First-principles data

bare NiSi(010), in the setting Pnma, whose b is the shortest axis, Cl atom (bonded to Si; one of 5 alike) of intact adsorbed Si2Cl6, coverage 0.89 per nm² by r2SCAN on r2SCAN+rVV10 geometries (remark: the thin slab distorts; the surface is metastable, as it has a lower form; at best metastable, as a reacted form is lower; a charge-transfer final state, so the main line may lie higher) => Bader charge of Cl (with the core hole, counting its charge) -0.10 e, adsorbate's gain of Bader electrons with the core hole (which overstates the charge transfer) 0.70
bare (0001)-oriented ruthenium surface, Cl atom (bonded to Mo, and to 2 Ru of the surface; one of 2 alike) of intact adsorbed MoCl5, at a coverage of 0.99/nm² by r2SCAN on r2SCAN+rVV10 geometries => Bader charge of Cl (ground state) -0.49 e, Bader charge of Cl (with the core hole, counting its charge) -0.03 e, adsorbate's gain of Bader electrons with the core hole (which overstates the charge transfer) 0.67
bare, unpassivated (1̄11) surface of the monoclinic polymorph of HfO₂, Cl atom (bonded to O of the surface) of reacted Cl2 (split into Cl (on O) and Cl (on Hf)), at a coverage of 0.76/nm² by r2SCAN on r2SCAN+rVV10 geometries (remark: other products may be lower) => Bader charge of Cl (ground state) 0.17 e
bare (111)-oriented iridium surface, Cl atom (in Cl5W; bonded to W) of reacted WCl6 (split into Cl5W (on Ir) and Cl (on Ir)), at a coverage of 0.98/nm² by r2SCAN on r2SCAN+rVV10 geometries (remark: other products may be lower) => Bader charge of Cl (ground state) -0.50 e
amorphous Si₃N₄ with NH₂ and NH surface densities of 4.3 and 4.3 nm⁻², respectively, Cl atom (bonded to Al; one of 3 alike) of intact adsorbed AlCl3, at a coverage of 0.86/nm² by r2SCAN on r2SCAN+rVV10 geometries (remark: one small patch, and a learned potential made the glass; the surface is metastable, as it has a lower form) => Bader charge of Cl (ground state) -0.82 e, Bader charge of Cl (with the core hole, counting its charge) 0.01 e, adsorbate's gain of Bader electrons with the core hole (which overstates the charge transfer) 0.10, range of the initial-state Cl 2p3/2 shifts over the like atoms (highest less lowest) 0.49 eV
(110) surface of GaAs with one OH group bound to each outermost gallium atom and one hydrogen atom to each outermost arsenic atom, Cl atom (in Cl3Hf; bonded to Hf; Cl-Hf 2.43 Å; one of 2 alike) of the adsorbed product of the step O-H* + HfCl4 → O-HfCl3* + HCl, at a coverage of 0.74/nm² by r2SCAN on r2SCAN+rVV10 geometries (remark: the surface is metastable, as it has a lower form; the product may have lower forms) => Bader charge of Cl (ground state) -0.69 e, Bader charge of Cl (with the core hole, counting its charge) 0.05 e, adsorbate's gain of Bader electrons with the core hole (which overstates the charge transfer) 0.18
pristine p(2×2)-reconstructed Ge(100) with buckled dimers, Cl atom (in ClH2Si; bonded to Si) of reacted SiH2Cl2 (split into ClH2Si (on Ge) and Cl (on Ge)), at a coverage of 0.78/nm² by r2SCAN on r2SCAN+rVV10 geometries (remark: other products may be lower) => Bader charge of Cl (ground state) -0.78 e, Bader charge of Cl (with the core hole, counting its charge) -0.02 e, adsorbate's gain of Bader electrons with the core hole (which overstates the charge transfer) 0.36
bare NiAl(110), Cl atom (in Cl5Si2; bonded to Si; one of 5 alike) of reacted Si2Cl6 (split into Cl5Si2 (on Ni) and Cl (on Al and Ni)), coverage 1.08 per nm² by r2SCAN on r2SCAN+rVV10 geometries (remark: other products may be lower) => Bader charge of Cl (ground state) -0.75 e, Bader charge of Cl (with the core hole, counting its charge) -0.04 e, adsorbate's gain of Bader electrons with the core hole (which overstates the charge transfer) 0.57, range of the initial-state Cl 2p3/2 shifts over the like atoms (highest less lowest) 0.36 eV